First-principles data

Ga₃AlSb₂As₂ in P4̄m2, tetragonal was studied in r2SCAN (remark: doubtful), where its CBM effective mass equals 0.06 m0.